Simulation summary

Within LDA, orthorhombic Au3Pd [#25] is found to have a mean density of states in a window of roughly ±0.2 eV centred on EF of 0.350 states/eV per atom and a mean Fermi speed of 8.530 10⁵ m/s. tetragonal NiPtTiZn [#119] was studied in r²SCAN, where its mean density of states in a window of roughly ±0.2 eV centred on EF equals 0.432 states/eV per atom, its mean Fermi speed equals 1.907 10⁵ m/s, its Drude plasma energy ħω_p averaged over directions equals 1.585 eV, its ħω_p,ab equals 1.719 eV, its intraband plasma frequency ωp (E ∥ c) equals 1.275 eV and its ρ × λ (directional average) equals 64.23 10⁻¹⁶ Ω m². tetragonal Cu2NiZn4 [#139] was studied in HSE06, where its mean density of states in a window of roughly ±0.2 eV centred on EF equals 0.233 states/eV per atom. Within r²SCAN, orthorhombic B4Ba2CuIr2Rh [#21] is found to have a mean density of states in a window of roughly ±0.2 eV centred on EF of 0.436 states/eV per atom. Within SCAN, trigonal CdIr2Sn2 [#164] (biaxially strained by +2% in the (0001) plane) is found to have a mean density of states in a window of roughly ±0.2 eV centred on EF of 0.411 states/eV per atom, an E_strain of 9.567 meV/atom and a mean in-plane stress σ∥ (positive = tensile) of 4.086 GPa. orthorhombic RuV5 [#65] was studied in LDA, where its mean density of states in a window of roughly ±0.2 eV centred on EF equals 0.965 states/eV per atom. Zn5Cu3 [P4/mmm] was studied in LDA, where its mean density of states in a window of roughly ±0.2 eV centred on EF equals 0.225 states/eV per atom. Within r²SCAN, hexagonal AlTi [#194] is found to have a mean density of states in a window of roughly ±0.2 eV centred on EF of 1.026 states/eV per atom, a mean Fermi speed of 3.369 10⁵ m/s, an isotropic shear modulus μ (Hill approximation) of 52.12 GPa, an E_VRH of 135.6 GPa, an elastic stiffness c11 of 148.8 GPa and an elastic stiffness c12 of 94.95 GPa. Measurements on AlTi (P4/mmm) find a Young's modulus of 173 GPa. Measurements on AlTi (γ, P4/mmm) find a shear modulus of 70.1 GPa. CTe [P213] was studied in r2SCAN+rVV10 (remark: doubtful), where its mean density of states in a window of roughly ±0.2 eV centred on EF equals 0.316 states/eV per atom. Within BEEF-vdW, 1T-NbTe2 (at 1 gigapascals) is found to have a mean density of states in a window of roughly ±0.2 eV centred on EF of 0.701 states/eV per atom and a mean Fermi speed of 4.196 10⁵ m/s. TiTaCN [R-3m] was studied in PBEsol, where its mean density of states in a window of roughly ±0.2 eV centred on EF equals 0.335 states/eV per atom, its isotropic shear modulus μ (Hill approximation) equals 199.9 GPa, its E_VRH equals 491.7 GPa, its elastic stiffness c11 equals 571.1 GPa, its elastic stiffness c12 equals 164.1 GPa and its elastic stiffness c13 equals 183.8 GPa. Within AM05, Al3Ru2 [P-3m1] is found to have a mean density of states in a window of roughly ±0.2 eV centred on EF of 0.380 states/eV per atom. Within r²SCAN, SnVGe2 [Pmc21] (on the lattice of SnSiGe2) is found to have a mean density of states in a window of roughly ±0.2 eV centred on EF of 0.631 states/eV per atom, a spin polarization around the Fermi energy of 14.33 % and a largest single-site spin moment (m_max) of 1.620 μ_B. Within PBEsol, orthorhombic Cu3GeLa2 [#25] (using the La2Zn3Ge cell parameters) is found to have a mean density of states in a window of roughly ±0.2 eV centred on EF of 0.673 states/eV per atom, a Drude plasma energy ħω_p averaged over directions of 2.990 eV and a ρ × λ (directional average) of 20.78 10⁻¹⁶ Ω m². monoclinic GeZn [#12] was studied in HSE06, where its mean density of states in a window of roughly ±0.2 eV centred on EF equals 0.177 states/eV per atom and its mean Fermi speed equals 9.377 10⁵ m/s. Within HSE06, MgAu2Zn [P4/mmm] is found to have a mean density of states in a window of roughly ±0.2 eV centred on EF of 0.202 states/eV per atom. tetragonal La2Ru4Sn3Zn [#115] was studied in MS1, where its mean density of states in a window of roughly ±0.2 eV centred on EF equals 0.454 states/eV per atom. orthorhombic AlZr5 [#65] (using the Zr5In cell parameters) was studied in r²SCAN (remark: doubtful: the average over energy may be far from the value at the Fermi level itself, and can even change the other way), where its mean density of states in a window of roughly ±0.2 eV centred on EF equals 1.081 states/eV per atom. Within LDA (VWN), hexagonal Co2Cu3Pt [#187] is found to have a mean density of states in a window of roughly ±0.2 eV centred on EF of 0.957 states/eV per atom, a spin polarization around the Fermi energy of -63.23 % and a largest single-site spin moment (m_max) of 1.621 μ_B. Within r²SCAN, CuPS [Pmn21] is found to have a mean density of states in a window of roughly ±0.2 eV centred on EF of 0.333 states/eV per atom. Within r2SCAN+rVV10, rhombohedral Al4CoPt3 [#146] (at 1.5 gigapascals) is found to have a mean density of states in a window of roughly ±0.2 eV centred on EF of 0.577 states/eV per atom. Within LDA+SOC, rhombohedral AuNiS2 [#166] is found to have a mean density of states in a window of roughly ±0.2 eV centred on EF of 0.637 states/eV per atom. Within PBEsol+D3(BJ), AlInGa2N2As2 [Pm] (+1.5% biaxial strain in the (001) plane) is found to have a mean density of states in a window of roughly ±0.2 eV centred on EF of 0.025 states/eV per atom. WC-type MoN [P-6m2] (+1.5% shear strain between [1-100] and [11-20]) was studied in HSE06, where its mean density of states in a window of roughly ±0.2 eV centred on EF equals 0.440 states/eV per atom, its mean Fermi speed equals 7.759 10⁵ m/s, its E_strain equals 1.690 meV/atom and its shearing stress equals 3.681 GPa.